With a dielectric-dependent hybrid+SOC, we obtain for the interface of β-Al₀.₇₅In₀.₅Ga₀.₇₅O₃ with β-Al₁.₂₅In₀.₂₅Ga₀.₅O₃ (substrate: β-Al₀.₇₅In₀.₅Ga₀.₇₅O₃(010)) an electron barrier from the first layer into the second of 0.695 eV, a calculated first layer's gap of 4.95 eV and a calculated second layer's gap of 5.77 eV.
With HSE06+SOC, we obtain for In0.125Al0.875As/In0.5Al0.5P on GaAs(110) an electron barrier from the first layer into the second of 0.000240 eV, a hole barrier from the first layer into the second of 0.354 eV, a calculated first layer's gap of 1.81 eV and a calculated second layer's gap of 2.17 eV.
With HSE06+SOC, we obtain for GaAs/AlP on GaAs(110) an electron barrier from the first layer into the second of -0.179 eV, a hole barrier from the first layer into the second of 0.924 eV, a calculated first layer's gap of 1.30 eV and a calculated second layer's gap of 2.05 eV.
With HSE06+SOC, we obtain for the interface of GaAs with InₓAl₁₋ₓP (x = 0.5625) (substrate: In₀.₅₆₂₅Al₀.₄₃₇₅P(001)) an electron barrier from the first layer into the second of 0.261 eV, a hole barrier from the first layer into the second of 0.742 eV, a calculated first layer's gap of 1.18 eV and a calculated second layer's gap of 2.19 eV.